First-principles data

formula & system & functional & remark & result \\
\hline
amorphous In-Ga mixed oxide with a molar In-to-Ga ratio of 2:1 & O atom (bonded to 2 In and 1 Ga; 3.45 Å from the defect) at two interstitial H from a split H2 (charge 0; as one H on metal and a hydroxyl; the metals nearest to either H are In at 1.7 Å, Ga at 2.5 Å, In at 2.7 Å, In at 2.8 Å and In at 3.0 Å) & HSE06 on r²SCAN geometries & such values missed their lab check; a learned potential made the glass & NQCC C_Q for ¹⁷O 5.11 MHz \\
Ge(100)-2×1 with the dangling bond of every dimer atom saturated by one H & etch step (*Ge)2(*GeH)GeBr + HBr(g) → (*Ge)2GeBr2 + *GeH2 (HBr breaking the Ge-Ge dimer bond), 1.28 nm² supercell & r²SCAN+rVV10 & its k-points omit Γ, so the gap may be too wide & highest occupied level of the slab relative to the vacuum level before reaction -5.21 eV; lowest unoccupied level of the slab relative to the vacuum level before reaction -3.82 eV \\